Calculated properties

## LaTa2O5N in Pc
r2SCAN results
hole mass 15° off the bc-plane normal: 1.4 m₀
m* of holes at 15° from the c-axis: 4.0 m₀
effective mass of holes in the b direction: 13 m₀

## CaS3Sr2 in Immm
r²SCAN + SOC results
valence-band Δ_SO: 0.10 eV
valence-band spin splitting: 0.00 meV
valence-band linear Rashba/Dresselhaus spin-splitting coefficient: 0.00 eV Å
spin splitting of the conduction band: 0.00 meV
conduction band spin splitting parameter α_c: 0.00 eV Å

## ScTi2Ir2 in Cmcm
r2SCAN results
average volume per atom: 16 Å3/atom

## Ag2AlMnTe4 in I-4
r²SCAN+rVV10 results
Mn spin moment magnitude (with SOC): 4.18 Bohr magnetons
total spin moment M_spin with spin–orbit coupling (SOC): 4.06 μB per formula unit

## Ca5Au12Al2 in C2/m
r2SCAN results
average volume per atom: 21 Å3/atom

## PbBi3O7 in C2221
r2SCAN results
magnetic moment per atom: 0.0 μB/atom

## Ba3Te2Se in P-3m1
r²SCAN+rVV10 shifted to the HSE06 gap results
n_∞: 2.29
high-frequency relative permittivity: 5.24
refractive index n (λ = 589 nm): 2.48
long-wavelength Δn: 0.005
double refraction for 589 nm light: 0.001
absorption threshold for vertical transitions at α = 1 μm⁻¹: 2.72 eV

## Bi5K3O24P6 in C2/c
r2SCAN results
calculated lowest direct bandgap including spin-orbit interaction: 3.88 eV

## Cd3H12Ir2 in P1
r2SCAN results
electron occupation of the 5d subshell per iridium atom: 8.1
iridium 5d band centre (filled states only, valence band top at zero): -2.50 eV
electron occupation of the 4d subshell per cadmium atom: 10
cadmium 4d band centre (filled states only, valence band top at zero): -7.71 eV
electron occupation of the 1s subshell per hydrogen atom: 1.3
hydrogen 1s band centre (filled states only, valence band top at zero): -3.70 eV

## AgScSe2 in P-3m1
r2SCAN results
C11: 113 GPa
C12: 48.8 GPa
C13: 46.5 GPa
C33: 108 GPa
C44: 12.8 GPa
C14: 3.2 GPa

## CrMoS2Se2 in P-6m2
r²SCAN+rVV10 results
bulk modulus B: 48 GPa

## La4O2S12Ti5 in Amm2
HSE06 results
calculated band gap: 1.1 eV

## Li3ErSb2 in P-3m1
r2SCAN results
electronic density of states at the Fermi level N(E_F): 0.010 per eV per atom

## LaPd4Sr in F-43m
r2SCAN results
absorption cross section per unit volume of a small sphere in water from 400 to 700 nm: 16 μm²/μm³
absorption cross section per unit volume of a small sphere in water from 700 to 1350 nm: 4.5 μm²/μm³

## Co4LaY in Pmmm
r2SCAN results
remark: metallic, and in good metals electrons carry most of the heat
ratio of bulk to shear moduli (K/G): 2.29
P-wave velocity V_P: 4.69 km/s
transverse elastic wave velocity v_t: 2.46 km/s
average sound speed v_avg: 2.75 km/s
θ_D: 309 K
glass limit of κ_lat: 0.76 W/m·K

## CaIn4Rh2Sr in Amm2
r2SCAN results
remark: metallic, and in good metals electrons carry most of the heat
ratio of bulk to shear moduli (K/G): 2.38
P-wave velocity V_P: 3.72 km/s
transverse elastic wave velocity v_t: 1.93 km/s
average sound speed v_avg: 2.16 km/s
θ_D: 226 K
glass limit of κ_lat: 0.52 W/m·K